{"compound": "clean (111) surface of rhodium", "system": "surface Rh atom (bonded to H and 9 Rh, and to C of the adsorbate; 0.1 Å above the adsorbate-free surface's top heavy atom) beside the adsorbed product of the step OMe* → O* + CH3* (earlier: OMe is adsorbed alone), adsorbate coverage of 1.01 per nm²", "method": "RPBE ΔSCF on r2SCAN+rVV10 geometries", "remark": "the product may have lower forms", "core-level Rh 3d5/2 binding energy (from the Fermi level, calibrated to one measured line) [eV]": 306.91, "core-level Rh 3d5/2 binding-energy shift (relative to the substrate's own line) [eV]": -0.31}
{"compound": "CH3 adsorbed on a MnP-type RhSi(011) slab (axes b < a < c), Si-terminated and precovered with 10.1 F per nm²", "system": "in-plane cell area 1.58 nm²", "method": "rev-vdW-DF2", "remark": "the surface itself rearranges; the layer rearranges into a higher form than its reference, and a lower one may exist; an adsorbed state may be short-lived; the layer has a lower arrangement that the search missed; may include a further rebuilding of the surface", "shortest bond from adsorbate C to surface Si [Å]": 1.88, "C-H bond length within the adsorbate [Å]": 1.10}
{"compound": "CaF2", "space_group": "Fm-3m, No. 225", "system": "La_Ca, overall spin moment 1 μB when the defect charge is 0, 0 μB when it is -1, metastable arrangement when it is 0", "method": "HISS + one-dimensional multiphonon theory with HSE06 coupling", "remark": "a lower electronic state was found; near or past the s-wave limit, so it only shows fast capture; such values missed their lab check badly, and real capture can be far faster", "direct multiphonon capture cross-section at 300 K (electron capture at charge 0) [cm²]": 8.6e-14}
{"compound": "reaction IrCl(CO)3* → IrCl(CO)2* + CO* on Si-terminated IrSi(011) (axes b < a < c) precovered with 10.2 H per nm²", "system": "in-plane cell area 1.57 nm²", "method": "rev-vdW-DF2", "remark": "the layer rearranges into a higher form than its reference, and a lower one may exist", "Ir-C distance in the transition state (breaking bond) [Å]": 2.47, "magnitude of the transition state's imaginary frequency (rigid slab) [cm-1]": 70, "net Bader charge on the adsorbate in the transition state [e]": -1.10, "zero-point correction to the forward barrier [eV]": -0.01}
{"compound": "gallium zinc oxide (amorphous, 1 Ga per 1 Zn)", "system": "O atom (bonded to 3 Ga; to 3 Ga and 1 Zn without the defect; 3.37 Å from the defect) at interstitial H (charge -1; as a hydroxyl; nearest metals Zn at 2.2 Å, Zn at 2.3 Å, Ga at 2.4 Å, Ga at 2.5 Å and Zn at 2.6 Å)", "method": "HSE06 on r2SCAN geometries", "remark": "such values missed their lab check; a learned potential made the glass; metals trap two of the electrons; includes a lasting rearrangement of the glass", "quadrupole coupling C_Q of ¹⁷O [MHz]": 4.80}
{"compound": "amorphous In-Ga-Zn oxide (In:Ga:Zn = 2:1:3)", "system": "O atom (of a hydroxyl; neighbours Zn at 2.01 Å (which has 4 O), Ga at 2.19 Å (5 O), In at 2.21 Å (6 O); H at 0.980 Å; 0.98 Å from the defect) at interstitial H (charge +1; as a hydroxyl; nearest metals Zn at 2.3 Å, In at 2.3 Å, Zn at 2.4 Å, Ga at 2.7 Å and Zn at 3.0 Å)", "method": "r2SCAN with a full core hole", "remark": "such values missed their lab check; a learned potential made the glass", "shift of the onset of the O K-edge absorption (relative to the same atom without the defect) [eV]": 1.59, "shift of the centroid of the O K-edge absorption (relative to the same atom without the defect) [eV]": 0.99}
{"compound": "wurtzite Al0.67Sc0.33N with Mg on 4.17% of the cation sites and Hf on 4.17% of the cation sites", "system": "stress-free, one quasi-random Al28Sc16Hf2Mg2N48 cell, uniform polarization reversal through the layered hexagonal structure", "method": "DFT (r2SCAN)", "remark": "not checked against measurements; probably an upper bound", "switching barrier [meV per formula unit]": 62.1}
{"compound": "hydroxylated wurtzite ZnO(0001) surface with a bridging OH density of 5.6 nm⁻²", "system": "reaction O-H* + Ti(OiPr)4 → O-Ti(OiPr)3* + iPrOH (first ligand exchange), A = 1.08 nm² per surface cell", "method": "HSE06-D3(BJ)//r2SCAN+rVV10", "remark": "r2SCAN+rVV10 missed its lab check on barriers; crowded by its periodic images; the polar slab has an unscreened field", "activation barrier (from the adsorbed state) [eV]": 0.82, "transition-state energy (relative to the separated reactants) [eV]": -1.92, "reverse barrier (from the adsorbed products) [eV]": 0.22}
{"compound": "TiSi2", "space_group": "Cmcm, No. 63", "system": "one Br atom captured by the Ti monovacancy, nearest neighbors of Br: 8 Si", "method": "DFT (r2SCAN)", "remark": "rough, from a coarse k-mesh", "relaxation volume [Å³]": 18.6}
{"compound": "monolayer SnSiSSe in the SnS structure (Si, Se above, Sn, S below)", "system": "geometry optimization started from a polar phase", "method": "PBEsol with spin-orbit coupling", "remark": "not checked against measurements; another form is lower than the polar one", "calculated band gap [eV]": 0.5}
{"compound": "adsorbed NH2 on Ru(10-15) bearing 1.2 preadsorbed 2,4-dimethylpentadienyl (dmpd) groups per nm²", "system": "1.69 nm² cell, dmpd: 2,4-dimethylpentadienyl", "method": "optB88-vdW//rev-vdW-DF2", "remark": "the same calculation in rev-vdW-DF2 missed its lab check on clean surfaces; the clean surface's cell may differ in width", "change in adsorption energy from the clean surface (positive if weaker) [eV]": 0.16}
{"compound": "β-Si3N4(0001) (NH2: 6.0 nm⁻², NH: 6.0 nm⁻²)", "system": "band of the C-C stretch of CH3 bonded to C (mixed with the rock of CH3 bonded to C; skeletal bend at C bonded to three C and N; the highest in wavenumber of 3 such; 4 modes per cell) at the reacting site after the step N-H* + Mo(NtBu)2(NMe2)2 → N-Mo(NtBu)2(NMe2)* + HNMe2, in-plane cell area of 1.5 nm²", "method": "DFT (PBEsol)", "remark": "the product may have lower forms", "mean length of the stretching bonds [Å]": 1.532}
{"compound": "Cu-decorated Σ5 (210)[001] symmetric tilt grain boundary in bcc W", "system": "areal solute density 1.11 atoms/nm²", "method": "RPBE", "remark": "the same calculation in r2SCAN missed its lab check", "segregation energy from its most stable site in bulk W (negative if bound) (most stable site) [eV]": -1.46}
{"compound": "HfZrO4", "space_group": "Pc, No. 7", "system": "Si_Hf–W_Hf center, polar orthorhombic phase, Hf and Zr in alternate (001) planes, charge 0, spin 1, about C1 symmetry, nucleus: O with 1 W at 2.08 Å, 2 Zr at 2.15 to 2.23 Å and 1 Hf at 2.24 Å, 2.08 Å from the atom with the most spin", "method": "DD-PBE0 on HSE06 geometries", "remark": "the sign means little, as η is near 1", "quadrupole coupling eQVzz/h of ¹⁷O [MHz]": 1.45}
{"compound": "a-HfO2 on a-InGaZnO4", "system": "O atom (bonded to 1 Zn at 2.06 Å and 3 In at 2.12 to 2.18 Å; 5.3 Å from the defect's centre; 4.7 Å into the amorphous InGaZnO4 from the other interface) at an O vacancy (charge +2; 6.3 Å into the amorphous InGaZnO4 from the interface) in a stack", "method": "r2SCAN ΔSCF on HSE06 geometries", "remark": "atoms' shifts narrowly missed their lab check; one small model of the interface; includes a wider rearrangement of the stack; atoms move off their sites", "core-level O 1s binding-energy shift (relative to the same atom without the defect) [eV]": 1.03}
{"compound": "AlN", "system": "As_Al, net magnetization 1 μB (q = -1), 0 μB (q = -2)", "method": "HISS", "remark": "one charge is never the lowest (negative U); such values missed their lab check", "emission width at 0 K (hole capture at charge -2) [eV]": 0.54}
{"compound": "gas-phase reaction SiH2Br2 + H2 → SiH3Br + HBr", "method": "transition-state theory with Eckart tunneling on r2SCAN-D4//ωB97X-D3(BJ)", "remark": "the same calculation in ωB97M-V missed its lab check on rates", "log10 of the rate constant in cm³ molecule⁻¹ s⁻¹ (100 °C, high-pressure limit)": -38.9, "log10 of the rate constant in cm³ molecule⁻¹ s⁻¹ (200 °C, high-pressure limit)": -33.1, "log10 of the rate constant in cm³ molecule⁻¹ s⁻¹ (300 °C, high-pressure limit)": -29.4, "log10 of the rate constant in cm³ molecule⁻¹ s⁻¹ (400 °C, high-pressure limit)": -26.7}
{"compound": "2H-MoTe2 (P63/mmc) doped on the Te site to F/(F + Te) = 6.25% (1.6×10²¹ cm⁻³)", "system": "bulk layered crystal, periodic neutral dopants, undoped r2SCAN+rVV10 lattice, site symmetry 3m, no SOC", "method": "LAK on r2SCAN+rVV10 geometries", "remark": "not checked against measurements; another form is close in energy, and other methods may prefer it", "shift of the valence band edge on doping (aligned at the host's cores) [eV]": -0.104, "spectral weight kept by the valence band edge [%]": 83, "share of the valence band edge on F [%]": 0.4, "spin splitting of the valence band edge (minority minus majority) [eV]": 0.074, "shift of the conduction band edge on doping (aligned at the host's cores) [eV]": 0.213, "spectral weight kept by the conduction band edge [%]": 51}
{"compound": "oxygen vacancy with 2 incorporated fluorine atoms near the interface of amorphous La2O3 on amorphous HfO2", "system": "a-HfO2 side of interface 1, d = 0.5 Å", "method": "DFT (r2SCAN)", "remark": "one site in one model; one charge is only metastable; the glass itself may hold the carrier; includes a wider rearrangement of the stack; its depth differs with its charge; the same calculation in HSE06 missed its lab check", "transition level above valence band of amorphous La2O3 (+1/0) [eV]": -0.26}
{"compound": "bare monoclinic-phase HfO2 (001) substrate", "system": "surface Hf atom (bonded to 6 O; 0.9 Å below the adsorbate-free surface's top heavy atom) beside intact adsorbed Ru(EtCp)2, adsorbate coverage of 0.95 per nm²", "method": "r2SCAN ΔSCF on r2SCAN+rVV10 geometries", "remark": "its lab check passed, but had no case like this; the surface is metastable, as it has a lower form; partly dissociated, with a bond stretched by over 18%; its calibration, in a metal, may not carry over; a bond of the surface opens; less sure, as electrons probably drifted into a level that the hole pulls down; less sure for a transition metal in a compound", "core-level Hf 4f7/2 binding energy (from the vacuum level of the adsorbate-free surface, calibrated to one measured line) [eV]": 21.97}
{"compound": "the reaction AlH3(N(CH3)3)* → AlH2(N(CH3)3)* + H* on Al-terminated γ-TiAl(110) precovered with 8.8 Cl per nm²", "system": "1.37 nm² cell", "method": "rev-vdW-DF2", "remark": "this method missed its lab check on clean surfaces' barriers; the surface itself rearranges; the layer rearranges into a lower form than its reference; an adsorbed state may be short-lived; it may split as it lands; the layer has a lower arrangement that the search missed; counts from the reactant's rearranged layer; the search may have missed a lower arrangement of the layer; may include a further rebuilding of the surface; the layer is metastable; no saddle, as the path falls straight to the products", "energy of the proposed path's top above the adsorbed reactant [eV]": 0.23}
{"compound": "MgO", "space_group": "Fm-3m", "system": "recoiling Mg atom, bonded to 6 O, 184-atom cell at 0 K, kicked along [-1 -0.88 -0.23], 42° from pointing at a bonded neighbour, on a line that passes 0.6 Å from the Mg atom 2.9 Å ahead, one trajectory after a recoil of 74 eV", "method": "r2SCAN molecular dynamics", "remark": "may depend on the cell's size, as an interstitial ended nearer an image of its vacancy", "number of vacant Mg sites left": 1, "number of vacant O sites left": 0.00, "number of atoms left out of place (interstitial, shifted or on another element's site)": 1, "number of atoms that took a like atom's site": 2, "final distance of the struck atom from its site [Å]": 2.9}
{"compound": "V_O with NH added, near the amorphous HfO2/amorphous InGa3Zn2O8 interface", "system": "a-HfO2 side of interface 1, d = 0.2 Å", "method": "HISS", "remark": "one site in one model; includes a wider rearrangement of the stack; a lower structure may be missing; the passivant doesn't stay bonded at the defect; not checked against measurements", "passivation reaction energy (negative if exothermic) exchanging atoms with N2 molecules and H2 molecules (Fermi level at mid-gap of amorphous InGa3Zn2O8) [eV]": -2.04, "passivation reaction energy (negative if exothermic) from NH3, releasing H2 (Fermi level at mid-gap of amorphous InGa3Zn2O8) [eV]": -0.81}
{"compound": "amorphous In-Ga-Zn-O (In:Ga:Zn = 2:3:1)", "system": "O atom (bonded to 3 In and 1 Ga; to 2 In and 1 Ga without the defect; 3.55 Å from the defect) at interstitial H (charge -1; as a hydroxyl; nearest metals Ga at 2.3 Å, In at 2.8 Å, In at 2.8 Å, In at 2.9 Å and Ga at 2.9 Å)", "method": "DFT (r2SCAN)", "remark": "such values missed their lab check; a learned potential made the glass; metals trap two of the electrons, and in HSE06 such forms are almost never as stable as charge +1; includes a lasting rearrangement of the glass", "quadrupole coupling C_Q of ¹⁷O [MHz]": 1.92, "field-gradient asymmetry η": 0.81}
{"compound": "α-quartz SiO2(0001) with 9.7 F per nm², after adsorbing 4.2 HF per nm²", "system": "1.44 nm² cell", "method": "HSE06//r2SCAN+rVV10", "remark": "a rebuilt layer, which a real surface needn't reach", "shift of the vacuum level from the unmodified surface (against the potential deep in the slab) [eV]": 0.06}
{"compound": "aqueous Sc-O scission with H2O2 as the etching species (no O-O cleavage, ScF2(H2O)-OSc(OH)2(H2O) cluster for Sc2O3)", "system": "with 3 extra explicit water molecules and 1 M etchant, route where the new group first attaches to the metal", "method": "LC-ωPBE-D3(BJ)/SMD//B3LYP-D4", "remark": "this method missed its lab check; the change with temperature is unreliable; the metal has fewer neighbors than in many solids, so may react far more easily than its film; the metal may hold too few waters; ωB97M-V's barriers on metals are below measured ones; forms with a further bridge, which can be much lower, were left out", "log10 of the Eyring rate per bond in s⁻¹ (80 °C, 1 mol/L of etchant)": 6.2}
{"compound": "hydroxylated monoclinic ZrO2(-111), with 4.5 bridging OH per nm²", "system": "ordered monolayer of the silanetriol C4H12O3Si (O-H* + R-Si(OH)3 → O-Si(OH)2R* + H2O, R = butyl)", "method": "optB88-vdW on rev-vdW-DF2 geometries", "remark": "this kind of calculation missed its lab check; the silanes aren't cross-linked; at one density or more, includes a rearrangement of the surface; at one density or more, protons moved, so the layer isn't quite the equation's product", "packing density with the lowest energy per molecule (out of 2.25 and 4.51) [molecules/nm²]": 2.25}
{"compound": "Si dangling bond with three Si back-bonds in the near-interface region of Si(001) covered by HfSiO4", "system": "0.6 Å into the Si from interface 1, the upper (001) face of Si against HfSiO4, total charge +1, reaction: Si-H + H on an anion → bare Si + H2", "method": "hybrid DFT (HSE06)", "remark": "one path at one site in one model; the H2 is bound to the site; this method missed its lab check", "energy of the transition state relative to the neutral dangling bond alone, H2 in the gas and a hole at the valence edge of Si [eV]": -0.02, "energy of the final state relative to the neutral dangling bond alone, H2 in the gas and a hole at the valence edge of Si [eV]": -0.17}
{"compound": "Ag monomer on bare RuO2(110)", "method": "RPBE", "remark": "the same calculation in r2SCAN+rVV10 missed its lab check on metal adatoms; the slab's magnetism may be an artefact", "adsorption energy from the free atom (negative if bound) [eV]": -1.008}
{"compound": "polar orthorhombic (Pca21) Hf0.75Zr0.25O2 with Ge on 3.12% of the cation sites", "system": "stress-free, one quasi-random Hf23Zr8GeO64 cell", "method": "DFT (r2SCAN)", "mean static permittivity (at fixed strain)": 23.1, "static permittivity along the long axis a (at fixed strain)": 19.7, "static permittivity along b (at fixed strain)": 25.5, "static permittivity along the polar axis c (at fixed strain)": 24.2}
{"compound": "HCOOH* dissociation into HCO* and OH* on Br-precovered Mo(321) (6.3 Br/nm²)", "system": "in-plane cell area 1.11 nm²", "method": "RPBE//rev-vdW-DF2", "remark": "any barrier to entering the layer is left out", "energy of the transition state relative to the gas-phase reactant [eV]": 0.78}
{"compound": "indium zinc oxide (amorphous, 2 In per 1 Zn)", "system": "O atom (bonded to 2 In and 2 Zn at 1.95 to 2.15 Å), quenched sample no. 7, free of defects", "method": "DFT (r2SCAN)", "remark": "such values missed their lab check; a learned potential made the glass", "quadrupole coupling C_Q of ¹⁷O [MHz]": 1.74, "field-gradient asymmetry η": 0.56}